Crystal, Case, Method, Remark, ⁴⁷Ti isotropic hyperfine coupling constant [MHz], Dipolar hyperfine constant T for ⁴⁷Ti (A∥ = a_iso + 2T) [MHz]
rutile (TiO2), "point defect Ru_Ti, charge +3, spin 1/2, about Cs symmetry, nucleus: Ti with 6 O at 1.84 to 2.11 Å, 3.09 Å from the atom with the most spin, mean of 2 alike", r2SCAN on HSE06 geometries, hardly checked against measurements for such a metal; in a test radical the isotropic part was over 25% off the all-electron value, -11.6, -1.78